Calculated properties

Q: What does r2SCANh give for ScLuY2O6 (space group P-6m2, hexagonal)?
A: The calculated largest energy gap near the Fermi level is 4.499 eV and the calculated electronic gap between occupied and empty levels is 4.499 eV.

Q: What does BEEF-vdW give for the (100) surface of Cs2HgClBr3 (space group Immm) (13.6 Å film)?
A: The calculated direct band gap is 1.773 eV.

Task: estimate the r2SCAN+D3(BJ)-ATM result for a sodium substitutional on calcium in titanite-type CaGe2O5 (space group C2/c, monoclinic) (1 in every 4 substituted).
Answer: net spin magnetic moment per cell 1 μ_B and highest spin moment of any atom 0.708 μ_B

Task: estimate the MACE-MPA-0 (machine-learned potential) result for a cadmium substitutional on silicon in eulytine (bismuth orthosilicate) (1 in every 6 substituted).
Answer: substitutional energy 8.75 eV

Task: estimate the r2SCAN+D3(BJ)-ATM result for a tellurium substitutional on sulfur (site 2 of 2) in ZrSSe (space group Pmn21, orthorhombic) (12.5% Te substitution).
Answer: calculated largest energy gap near the Fermi level 0.567 eV and calculated electronic gap between occupied and empty levels 0.567 eV
In experiments on ZrSSe (P-3m1), the band gap is 1.46 eV (single crystal, n-type, approximate).

Task: estimate the r²SCAN result for a neutral Ge vacancy (next to 4 S, 1 Se and 1 Te) in Ge5S2Se2Te (space group Cm) (30-atom cell).
Answer: calculated largest energy gap near the Fermi level 0.615 eV and calculated electronic gap between occupied and empty levels 0.000 eV

Q: What does optB88-vdW give for Li4CaAsP (space group P2/m, monoclinic) (remark: doubtful: it includes the strain energy of another functional's geometry)?
A: The E_mix (ref. CaLi4P2 and CaLi4As2, both R-3m) is 2.718 meV/atom.

Q: What does r²SCAN give for a substitutional cobalt dopant in austenite (iron) (3.7% Co substitution) (remark: doubtful: differences from other cells or methods may come from unequal k-meshes, smearings or other settings)?
A: The lattice constant a is 3.647 Å and the relative change in volume per atom is -0.072 %.